Calculations on VAl [Cmcm] with RPA@r²SCAN yield an energy relative to the Cmmm structure of 78.58 meV/atom.
With optB88-vdW, we obtain for monoclinic PdSnSeS2 [C2/m, no. 12] an energy of formation of -0.37 eV/atom.
In the lab, TiSi (Pnma) shows a formation enthalpy of -39.2 kcal/mol, or -0.85 eV/atom (orthorhombic). With DFT (LDA), we obtain for FeB-type TiSi [Pnma] an energy of formation of -0.86 eV/atom.
Calculations on hexagonal V2AlO [P63/mmc, no. 194] with SCAN (remark: doubtful: it includes the strain energy of another functional's geometry) yield an energy of formation of -1.18 eV/atom.
With EV93, we obtain for SnZnSe2 [R3m] a mean electron mass of 0.18 m_e.
With DFT-PBEsol, we obtain for eta-Ti3N2 [R-3m, no. 166] a density of states within about 0.2 eV of the Fermi level of 0.530 states/eV per atom, a shear modulus (Hill average) of 98.87 GPa, a Young's modulus (Hill average) of 257.1 GPa, an elastic constant C11 of 414.7 GPa, an elastic constant C12 of 86.61 GPa and an elastic constant C13 of 127.5 GPa.
Calculations on hcp Cd [P63/mmc] (-2.25% uniaxial strain along [11-20]) with DFT-r2SCAN yield a lowest optical phonon at the zone centre (negative if imaginary) of 30.73 cm⁻¹.
With PBEsol+D3(BJ), we obtain for monoclinic Mg2Zn2S3Se [Pm, no. 6] (+1.6% uniaxial strain along [010]) an energy relative to the unstrained cell of 1.036 meV/atom and a uniaxial stress, positive in tension of 0.993 GPa.
Calculations on monoclinic YClBr2 [C2/m, no. 12] (+0.75% biaxial strain in the (001) plane) with HSE06+D3 yield a volume of 35.7 Å³/atom.
Calculations on LaMgGa2Al [I-4m2] with PET-OMat-S (machine-learned potential) yield an elastic constant C44 of 46.40 GPa, a Poisson's ratio (Hill average) of 0.236, a longitudinal speed of sound in a polycrystal of 4.744 km/s, a transverse speed of sound in a polycrystal of 2.787 km/s and an elastic Debye temperature of 330.0 K.
With MACE-MPA-0 (machine-learned potential), we obtain for trigonal Sn11C [P3m1, no. 156] a bulk modulus of 41 GPa.
With r²SCAN+SOC, we obtain for SrCuZnGa2 [I-4m2] a volume of 19.5 Å³/atom.
Calculations on Mo2Cr3Fe [R-3m] (-1.5% uniaxial strain along [11-20]) with DFT-r2SCAN yield a mean transverse strain of 0.516 %.
With DFT-PBEsol, we obtain for orthorhombic HfZr3N4 [Pmmm, no. 47] an elastic Debye temperature of 627.3 K.
Calculations on orthorhombic CaZr2TeO8 [Cmmm, no. 65] with SevenNet-l3i5+D3(BJ) (machine-learned potential) yield a bulk modulus of 169 GPa.
With MS1, we obtain for rhombohedral SrPbTe2 [R-3m, no. 166] an energy of formation of -1.08 eV/atom.